First-principles data

rhombohedral SnPb (space group #166), +1.5% biaxial strain in the (10-10) plane by PBE (remark: without LO-TO splitting) => maximum zone-center phonon frequency (no LO-TO splitting) 71 cm^-1
monoclinic Ca$_{2}$Mg$_{4}$AsBi$_{3}$ (space group #8), +2.4% uniaxial strain along [001] by PBE => conduction-band effective mass 0.05 m0
monoclinic Zn$_{5}$MgO$_{6}$ (space group #8), -1% uniaxial strain along [100] by MACE-MPA-0 (machine-learned potential) => E(ε) − E(0) 0.435 meV per atom, axial stress under uniaxial loading (tensile positive) -1.119 GPa
CuSnF6 (space group P-1) by PBEsol => net magnetic moment μ 0.1 μ_B/atom
Si3GeO8 (space group Pmmm), +1% uniaxial strain along [100] by rigid-ion Morse (force field) => volume 9 Å³/atom
hexagonal AlCuCo$_{2}$ (space group #187) by WC => ΔE$_{f}$ 0.0 eV/atom
orthorhombic In$_{3}$GaSbBi$_{3}$ (space group #25) by PBEsol => volume 28 Å³/atom
trigonal WSnS$_{3}$Se (space group #156) by LDA (remark: doubtful: it includes the strain energy of another functional's geometry) => ΔE$_{f}$ -0.4 eV/atom
L10 CuNi (space group #123), -0.5% uniaxial strain along [110] by optB88-vdW => volume 11 Å³/atom
In3PAs2 (space group Imm2) by LDA => K$_{0}$ 63 GPa
orthorhombic Sn$_{3}$CoEu (space group #65) by PBE+U => lattice parameter a 4.602 angstrom, b 23.92 angstrom, length of lattice vector c 4.602 angstrom
rhombohedral ScGa$_{3}$O$_{6}$ (space group #148) by PBE => hole eff. mass (directional harmonic avg.) 1.952 m0
Sc2AlN3 (space group P-3m1), P-3m1 order with 17% unlike pairs by MACE-MPA-0 (machine-learned potential) => ΔE$_{f}$ -1.7 eV/atom
rutile FeF$_{2}$ (space group #136) by r2SCAN => maximum atom-resolved spin moment 3.683 Bohr magnetons; vs measured: ordered moment 4 μB (for Fe, 23 K)
hexagonal MoZrN$_{2}$ (space group #187), +1% biaxial strain in the (0001) plane by PBEsol => ε$_{⊥}$ (normal to the (0001) plane) -0.476 %
alpha-ZrSi (space group #62) by PET-OMAD-S (machine-learned potential) (remark: without LO-TO splitting) => maximum zone-center phonon frequency (no LO-TO splitting) 391 cm^-1